clean molybdenum (110) versus OH-terminated amorphous SiO₂ (4.1 OH/nm²), initial uptake of HfCl4 after the inhibitor butanal (100 Pa; a layer with a one-molecule gap in each cell wherever it stays), precursor at 10 Pa by transition-state theory on r²SCAN+rVV10 (no better than guessing on published processes) (remark: this method missed its lab check on sticking probabilities; first steps on ideal surfaces, not a film's selectivity; one patch of a glass that a learned potential made; the limits are for a further step that takes 1 s or no time; the slab has a lower form; this approach missed its lab check on selectivity; uptake on Mo(110) may be too high) → lower bound on log10(r_uptake on Mo(110) / r_uptake on SiO₂) at 150 °C -10.7, lower bound on log10(r_uptake on Mo(110) / r_uptake on SiO₂) at 250 °C -11.9, lower bound on log10(r_uptake on Mo(110) / r_uptake on SiO₂) at 350 °C -12.7, upper end of the range of log10(rate on Mo(110) / rate on SiO₂) for uptake at 150 °C -7.7, upper end of the range of log10(rate on Mo(110) / rate on SiO₂) for uptake at 250 °C -7.0, upper end of the range of log10(rate on Mo(110) / rate on SiO₂) for uptake at 350 °C -6.5